formula & space group & system & method & remark & ideal shear strength (first peak of the true stress) [GPa] & ratio of the ideal strength to the shear modulus \\
\hline
MgF$_2$ & P4$_2$/mnm & rutile-type, [001] shear of (010) planes, otherwise stress-free & r2SCAN & this method missed its lab check & 14.1 & 0.241 \\